First-principles data

| Compound | Space group | Method | Result | experimental value |
|---|---|---|---|---|
| Ca(BH4)2 | P-4n2 | HSE06 | computed direct band gap 7.24 eV; volumetric mass density 0.92 g/cc; energy relative to competing phases 24 meV per atom | Ca(BH4)2 (phase not stated): density 1.069 g/cm³ |
| monoclinic SiH4 | P21/c | r2SCAN | computed direct band gap 6.99 eV | - |
| CoAl2CrO6 | R3 | r²SCAN+U | computed direct band gap 2.60 eV | - |
| tetragonal In2AsP | P-4m2 | HSEsol | computed direct band gap 0.89 eV; volumetric mass density 5.30 g/cc; energy relative to competing phases 6 meV per atom | - |
| orthorhombic BaPbO2 | Fdd2 | HSE06 | computed direct band gap 2.94 eV | - |
| orthorhombic TlCaBr3 | Pnma | HSE06 | computed direct band gap 4.37 eV | - |
| orthorhombic Hf4Sb2O13 | Ima2 | r²SCANh | computed direct band gap 2.24 eV; computed energy gap including spin-orbit interaction 2.18 eV; volumetric mass density 9.33 g/cc; energy relative to competing phases 33 meV per atom | - |
| cubic NaLi3TiSe4 | P-43m | HSEsol | computed direct band gap 3.44 eV; volumetric mass density 2.96 g/cc; energy relative to competing phases 33 meV per atom | - |
| MnSnO4 | I41md | r2SCAN | computed direct band gap 1.53 eV | - |
| Li4NbSe2Cl3 | P-6m2 | HSE06+D3 | computed direct band gap 1.82 eV; volumetric mass density 4.02 g/cc; energy relative to competing phases 13 meV per atom | - |
| orthorhombic KCdBr3 | Pnma | HSEsol | computed direct band gap 4.12 eV; volumetric mass density 4.42 g/cc; energy relative to competing phases -9 meV per atom | - |
| cubic CsRbTc2Cl6 | Fm-3m | r2SCAN | computed direct band gap 1.87 eV | - |